Computed values

RPBE run on Cu at the Σ5 (001) twist grain boundary in fcc Ir, 1.35 solute atoms per nm² (remark: the same calculation in r2SCAN missed its lab check) finished: minimum segregation energy over all sites, relative to the most stable bulk Ir site (negative if bound) = -0.30 eV
r2SCAN + T-matrix and Boltzmann transport run on 3C-silicon carbide, substitutional lead impurity at the carbon site, +3 charge state with 3 unpaired e⁻, excluding scattering by free carriers (remark: this method missed its lab check on dopants that give free carriers; the defect's scattering is probably a little low; leaves out scattering by the defect's spin or reorientation) finished: defect concentration for a 10% reduction in lattice thermal conductivity at 300 K = 2.4e+18 cm⁻³, defect concentration for a 50% reduction in lattice thermal conductivity at 300 K = 3.3e+19 cm⁻³
PBEsol run on hydroxylated α-Al2O3(0001), with 15.3 bridging OH per nm², band of the skeletal bend at CH bonded to two C (mixed with the C-C stretch of CH bonded to two C; skeletal bend at C bonded to two C and Si; the 2nd highest in wavenumber of 4 such; one mode per cell) at the reacting site after the step O-H* + SiPh(OMe)3 → O-SiPh(OMe)2* + MeOH, 1.4 nm² cell (remark: not checked against measurements; the product may have lower forms) finished: IR band intensity per simulation cell (electric field along the surface normal) = 1.8 km/mol
r2SCAN run on Hf at the (10-12)[1-210] symmetric tilt grain boundary of hcp Ru, solute swapped for a Ru atom 2.9 Å from the plane of the boundary, one per 0.69 nm² of boundary area (remark: this method missed its lab check) finished: segregation energy relative to a substitutional site in bulk Ru (negative = favorable segregation) = -0.16 eV
transition-state theory on rev-vdW-DF2//r2SCAN+rVV10 run on a-SiO2 with 4.1 surface OH sites per nm², etch step (*O)SiF3 + CHF3(g) → *OCHF2 + SiF4(g) (CHF3 breaking the last Si-O back bond; once the site has reacted with 2 HF), surface Si with pre-reaction bonds to F of 1.56, 1.57 and 1.57 Å and to O of 1.60 Å, of which the 1.60 Å one breaks, lateral cell area 1.45 nm² (remark: r2SCAN+rVV10 missed its lab check on barriers; one patch of a glass that a learned potential made; one site of one small amorphous model; the saddle may be that of another motion; the surface is metastable, as it has a lower form) finished: log10 of the reaction rate per free site in s⁻¹ from the gas phase at 1 Torr and 25 °C = -28.0, log10 of the reaction rate per free site in s⁻¹ from the gas phase at 1 Torr and 250 °C = -15.3, log10 of the reaction rate per free site in s⁻¹ from the gas phase at 1 Torr and 600 °C = -8.2, log10(k/s⁻¹) for barrier crossing from the adsorbed state at 25 °C = -20.7, log10(k/s⁻¹) for barrier crossing from the adsorbed state at 250 °C = -6.5, log10(k/s⁻¹) for barrier crossing from the adsorbed state at 600 °C = 1.1
RPBE//rev-vdW-DF2 run on H2 on Si-terminated NiSi2(111) with 7.8 H atoms per nm² preadsorbed, supercell area of 1.15 nm² (remark: the same calculation in rev-vdW-DF2 missed its lab check on clean surfaces) finished: adsorption energy, with more negative values meaning stronger binding = 0.01 eV, change in E_ads with respect to the pristine surface (positive = less strongly bound) = -0.01 eV
PBEsol ΔSCF on r2SCAN+rVV10 geometries run on hydroxylated monoclinic HfO2(-111) surface (2.3 terminal OH/nm², 2.3 bridging OH/nm²), surface O atom (bonded to H, and to C of the adsorbate; 2.2 Å above the adsorbate-free surface's top heavy atom) beside reacted COS (turned into CHO2S (with OH from the slab, on Hf)), adsorbate coverage of 0.76 per nm² (remark: its lab check passed, but had no case like this; other products may be lower) finished: binding energy E_b of the oxygen 1s level with respect to the vacuum level of the surface without adsorbates (calibrated to one measured line) = 539.25 eV, ΔBE(O 1s) vs. the substrate peak = 3.90 eV
r2SCAN+rVV10 run on amorphous Si2N2O surface bearing 1.7 NH2 groups, 3.4 OH groups and 3.4 NH groups per square nanometer, etch step (*NH)2(*O)SiF + HCl(g) → (*NH)2SiClF + *OH (HCl breaking the Si-O back bond), on the Si atom starting with Si–F (1.59 Å), Si–O (1.64 Å) and Si–N (1.69, 1.71 Å) bonds, rupture of the 1.64 Å bond, 1.18 nm² per cell (remark: one patch of a glass that a learned potential made; one site of one small amorphous model; the surface is metastable, as it has a lower form) finished: vibrational zero-point correction to the saddle-point energy relative to the infinitely separated reactants = 0.12 eV
optB88-vdW//rev-vdW-DF2 run on cleavage of CH3* into CH2* and H* on the Al/Cu-terminated (101) surface of θ-phase CuAl2 (remark: the same calculation in rev-vdW-DF2 missed its lab check) finished: reaction barrier measured from the adsorbed reactant = 1.42 eV
LDA on r2SCAN+rVV10 geometries run on freestanding Hf0.5Zr0.5O2 membrane with (001) faces and 6 cation layers, derived from the polar oIII polymorph (Pca2_1), polar axis c, Hf and Zr in alternating planes, 1×2 cell, with 2 OH⁻ on the positive face and 2 H⁺ on the negative face, doped with 2 Lu for Hf and 1 O vacancy per 53 Å² cell, dopants in the outermost cation layer at the positive face (remark: not checked against measurements; includes a lasting rearrangement of the host; sensitive to the arrangement of H) finished: change in vacuum-level discontinuity on dopant incorporation (surface with positive polarization charge minus surface with negative polarization charge) = 0.42 eV
r2SCAN with semicore states run on amorphous In-Ga-Zn oxide (In:Ga:Zn = 3:2:1), O atom (bonded to 3 In and 1 Zn at 1.89 to 2.41 Å), defect-free, quenched sample 8 (remark: such values missed their lab check; a learned potential made the glass) finished: electric quadrupole coupling constant C_Q of the O-17 nucleus = 2.43 MHz
rev-vdW-DF2 run on RuAl(110) slab with one Nb atom substituted at the Al site 4.2 Å below its Al/Ru-terminated surface (remark: this method missed its lab check on pure metals) finished: substitution energy E_sub (Nb on the Al site, elemental solid reference states) = -0.18 eV